Simulation summary

Task: estimate the PBEsol+SOC result for Sc2RuCo [P4/mmm].
Answer: DOS within ~0.2 eV of EF 0.679 states/eV per atom

Q: What does DFT-PBEsol give for Pd at the Co position in CoNiAs [F-43m, No. 216] (substitution level 1/8)?
A: The substitution energy E_sub is 0.2 eV.

Task: estimate the HSEsol result for a neutral vacancy on the W sublattice in WPd6Zn [P4/mmm, No. 123] (32-atom simulation cell).
Answer: DOS within ~0.4 eV of EF 0.514 states/eV per atom

Q: What does PET-OMat-S (machine-learned potential) give for neutral antisite Ir on the Sn sublattice in Sr3Ir4Sn4 [I-42m, No. 121] (33-atom simulation cell, with respect to the elemental phases)?
A: The E_form is 1.6 eV.

Q: What does DFT-PBEsol give for a neutral vacancy on the Sc sublattice in Sc3ZnO [Pm-3m, No. 221] (40-atom simulation cell)?
A: The DOS within ~0.4 eV of EF is 0.589 states/eV per atom.

Q: What does PBE0 give for Au at the Nb position in Ca2Nb2O7 (calcium pyroniobate) [Fd-3m, No. 227] (substitution level 1/8)?
A: The calculated gap between the highest occupied and lowest unoccupied levels is 1.899 eV.

Q: What does MEAM (force field) give for Pd7Ni5 [C2/m, No. 12]?
A: The lowest zone-centre optic mode frequency (negative when imaginary) is 75.56 cm^-1.

Task: estimate the DFT-HSE06 result for a (100)-oriented surface of CoCu5Al [I4mm, No. 107] (6.5 Å thick).
Answer: vacuum work function 4.2 eV